First-principles data

| formula | symmetry | case | method | vibrational energy ħω of N in the fixed host (lowest of three modes) [meV] | vibrational energy ħω of N in the fixed host (middle of three modes) [meV] | vibrational energy ħω of N in the fixed host (highest of three modes) [meV] |
|---|---|---|---|---|---|---|
| hexagonal V<sub>2</sub>AlC | P6<sub>3</sub>/mmc | N<sub>i</sub> defect, N at its preferred site, with 3 Al and 2 V in its coordination shell | r2SCAN meta-GGA | 62 | 79 | 79 |